Simulation summary

[DFT-LDA] SnCd3SeTe3 [Amm2]: D(E) averaged from about 0.2 eV below to about 0.2 eV above EF = 0.148 states/eV per atom
[SCAN] ZrSi2O6 [C222, orthorhombic], at a pressure of 5 GPa (remark: doubtful): mh* (harmonic average over directions) = 1.732 m₀
[DFT (r2SCAN)] Sr2GaSiAs [P2_1/m, monoclinic] (remark: doubtful: the gap is so narrow that the bands may be crossed or inverted): calculated smallest direct gap = 0.589 eV
[r2SCAN+rVV10] Mn2GeI6 [C2/m]: mass per unit volume = 5.080 g cm⁻³, mean nearest-neighbour distance = 2.911 Å, a = 18.22 Å, length of lattice vector b = 4.150 Å, lattice parameter c = 8.403 Å, conventional-cell β = 103.8 °
[DFT (PBEsol)] In2B5P3As4 [R3m, rhombohedral], at a pressure of 3 GPa: D(E) averaged from about 0.4 eV below to about 0.4 eV above EF = 0.209 states/eV per atom
[MVS] Sr4SeTe3 [Cmmm, orthorhombic], ε_[100] = -1.2%, uniaxial: mh* (harmonic average over directions) = 0.438 m₀
[PET-OMat-S (machine-learned potential)] Sr2Pd3Sb4 [P-4m2, tetragonal]: V/N = 26.1 A^3/atom
[DFT (PBEsol)] Fe7Mn3 [P3m1, trigonal]: V/N = 9.9 A^3/atom
[DFT (r2SCAN)] AgSc2AsSe2 [I-4m2, tetragonal]: mh* (harmonic average over directions) = 0.965 m₀, isotropic shear modulus μ (Hill approximation) = 8.42 GPa, modulus of elasticity (Hill average) = 24.02 GPa, elastic stiffness constant C11 = 73.07 GPa, elastic stiffness constant C12 = 46.10 GPa
[r2SCAN+rVV10] ZnIn2S4 [P63mc]: calculated bandgap energy = 0.48 eV; vs observed: optical gap 2.44 eV (hexagonal, powder, hydrothermal flower-like particles about 1 um across, approximate value, UV-vis diffuse reflectance)
[HLE17] TiNb4C4 [I4/m, tetragonal]: D(E) averaged from about 0.2 eV below to about 0.2 eV above EF = 0.465 states/eV per atom
[MACE-MPA-0+D3(BJ) (machine-learned potential)] LuCr2AlO6 [R3, rhombohedral]: elastic stiffness constant C44 = 101.2 GPa, VRH Poisson's ratio = 0.315, aggregate compressional wave velocity VP = 7.196 km s⁻¹, polycrystalline transverse sound velocity = 3.740 km s⁻¹, Debye temperature from elastic wave velocities = 569.5 K
[BEEF-vdW] Zr3SSe2Te3 [P3m1, trigonal], with the lattice vectors of Pt3SSe2Te3: calculated bandgap energy = 0.00 eV
[hybrid DFT (HSE06)] Ag2InAsS4 [I-4, tetragonal]: mass per unit volume = 4.476 g cm⁻³, mean nearest-neighbour distance = 2.497 Å, a = 5.900 Å, lattice parameter c = 11.38 Å, avg. NN distance at the S site (4 neighbors) = 2.526 Å
[AM05+SOC] Mo3Co3Ni2 [Pmm2, orthorhombic]: net spin moment = 0.46 μB per atom
[MACE-MPA-0 (machine-learned potential)] TaIr8 [I4/mmm]: ΔEf = -0.24 eV/atom
[EAM (force field)] Ta4Pd [I4/m, tetragonal], at a pressure of 5 GPa: V/N = 17.4 A^3/atom
[DFT-LDA] HfCrRuAl [F-43m, cubic], tetrahedral spin order: net spin moment = 0.00 μB per atom
[DFT (PBEsol)] Cs2SF2Br4 [I4/mmm, tetragonal]: conduction-band effective mass = 0.59 m₀
[HSE12s+SOC] SrHg4Ge3 [P4/mmm]: D(E) averaged from about 0.2 eV below to about 0.2 eV above EF = 0.239 states/eV per atom
[PET-OMat-S (machine-learned potential)] Ce2NOCl [P3m1, trigonal], P3m1 chemical order, 50% hetero-pairs: energy relative to the P3m1 ordering with 100% unlike pairs = 2.254 meV atom⁻¹
[MACE-MPA-0 (machine-learned potential)] W2Ru2Cu3Ni [Pmmm]: energy difference ΔE with respect to the Fmmm ordered configuration = -2.580 meV atom⁻¹
[DFT (PBEsol)] MgFePd6 [P4/mmm, tetragonal], (001)-plane biaxial strain: -2%: D(E) averaged from about 0.2 eV below to about 0.2 eV above EF = 0.885 states/eV per atom, spin polarization around the Fermi energy = -7.84 %, max. atomic spin moment ms = 3.159 μ_B, E_MAE (easy axis > 0) = 0.023 meV atom⁻¹, magnetocrystalline anisotropy energy density (positive for an easy axis) = 0.260 MJ/m³, μ_orb of the most magnetic element = 0.058 μ_B
[r2SCAN+SOC] Zr6FeCd5 [Immm, orthorhombic], at a pressure of 4 GPa: V/N = 19.9 A^3/atom
[DFT (r2SCAN)] MgPbMn2Te4 [R3m, rhombohedral] (remark: not the ground state): conduction-band effective mass = 0.71 m₀
[DFT (PBEsol)] Fe2InSi [P4/mmm, tetragonal], FM ordering: V/N = 12.6 A^3/atom
[r2SCAN+D3(BJ)] CH2Br2 [C2/c]: V/N = 18.2 A^3/atom
[DFT (r2SCAN)] Hf5VC6 [C2/m, monoclinic]: mass per unit volume = 11.84 g cm⁻³, mean nearest-neighbour distance = 2.247 Å, a = 5.586 Å, length of lattice vector b = 9.679 Å, lattice parameter c = 5.587 Å, conventional-cell β = 109.5 °
[DFT (PBEsol)] LiMnPO5 [P-1, triclinic]: max. atomic spin moment ms = 2.438 μ_B
[AM05] Ni3ZnO7 [R-3, rhombohedral] (remark: doubtful): mh* (harmonic average over directions) = 5.069 m₀
[GW (G0W0@PBEsol)] C2N2S3 [Pnma, orthorhombic], at a pressure of 2 GPa: calculated bandgap energy = 4.36 eV
[OFR2] Y6Sc2CN [P4/mmm, tetragonal]: calculated bandgap energy = 0.00 eV